When thermal ALD of CoSi on Co/Si-terminated CoSi(100) from CoCp(CO)2, then SiH2Cl2 (doses: 10 Pa for 2 s then 100 Pa for 10 s, with 5 s purges) is calculated with a mean-field microkinetic model on RPBE//rev-vdW-DF2 (worse than guessing on published processes) (remark: this model missed its lab check; growth from the precursor alone may be false; the model has no sink for the precursor's carbon, so any that stays limits growth; some by-products' volatility is assumed; self-limited growth, off the film's composition, with solid C favoured), the net Co growth per cycle (300 °C) is 1.7 atoms/nm² and the net Si growth per cycle (300 °C) is 3.4 atoms/nm².

When the gas-phase dissociation HNMe2 → NMe2 + H (parent molecule: dimethylamine) is calculated with CCSD(T)//ωB97X-D3(BJ) (remark: not checked against measurements), the bond dissociation energy at 0 K is 3.96 eV.